Compound, System, Method, Remark, Result
Ta(CH3O)4 adsorbed on Al-terminated Al3Ta(110) precovered with 10.8 O per nm², 1.4 nm² cell, rev-vdW-DF2, the surface itself rearranges; the layer rearranges into a lower form than its reference; the layer has a lower arrangement that the search missed, d_min(Ta_ads-Ta_surf) 2.79 Å; minimum adsorbate–surface Ta–Al distance 2.80 Å; minimum adsorbate–surface O–Al distance 1.91 Å; longest Ta-O bond length in the adsorbate 2.02 Å; longest C-O bond length in the adsorbate 1.45 Å
a-SiO2 (4.1 OH/nm²), "band of the symmetric C-H stretch of CH3 bonded to O (the higher in wavenumber of 2 such; one mode per cell) at the reacting site after the step O-H* + O-Hf(OMe)3* → (O)2Hf(OMe)2* + MeOH (earlier: Hf(OMe)4 monomer binds at O-H and loses OMe as MeOH), A_cell = 1.5 nm²", rev-vdW-DF2, "not checked against measurements; one small patch, and a learned potential made the glass; the product may have lower forms", out-of-plane IR intensity per cell 61 km/mol